- C15 HfFe2: hybrid DFT (HSE06) volume per atom 15.2 Å³/atom
- TiV2AlC2 [P6_3/mmc, hexagonal]: DFT-PBEsol elastic stiffness c33 354.8 GPa, elastic stiffness c44 167.3 GPa, ν_VRH 0.208, longitudinal wave velocity of the polycrystalline aggregate 8.866 km/s, speed of sound (shear waves, polycrystal) 5.382 km/s, elastic-constant Debye temperature TD 792.9 K
- KNaTa2O6 [Amm2, orthorhombic], -1.5% biaxial strain in the (100) plane: DFT-PBEsol lattice constant a 7.977 angstrom, lattice parameter b 5.530 angstrom, lattice parameter c 5.530 angstrom, crystallographic density Dx 7.079 g/cm3, average distance from each atom to its closest neighbor 2.124 angstrom, maximum first-shell K–neighbour separation r_max 2.822 angstrom
- Rh3Ir5 [I-4m2, tetragonal]: DFT-PBEsol theoretical E_gap 0.00 eV